## orthorhombic CaNi2Ga5 [Immm]
r2SCAN meta-GGA results
density of states at the Fermi level: 0.26 per eV per atom